Calculated properties

1. SiSO (I212121): HSE06 hybrid DFT Hill-averaged shear modulus G$_{H}$ 28.18 GPa, polycrystalline Young's modulus (Hill) 65.51 GPa, Poisson's ratio (Voigt–Reuss–Hill average) 0.163, longitudinal acoustic velocity (polycrystalline average) 5.578 km s⁻¹, transverse acoustic velocity v$_{T}$ in polycrystalline form 3.541 km s⁻¹, Debye characteristic temperature from elastic data 436.4 K
2. MgCd6Se3Te4 (R3m), neutral Te vacancy (site 1 of 4), 42-atom cell, from the pure elements: r2SCAN meta-GGA formation energy 2.79 eV
3. SnZr$_{3}$N(100) slab (Cmcm), 3.4 Å thick: GGA-PBEsol surface energy σ 1.89 J/m^2
4. Hg$_{2}$Cd$_{2}$STe$_{3}$ (Pmm2), neutral H interstitial (H$_{\mathrm{i}}$), 32-site supercell: r2SCAN meta-GGA displacement d$_{max}$ of the most displaced host atom 0.762 Å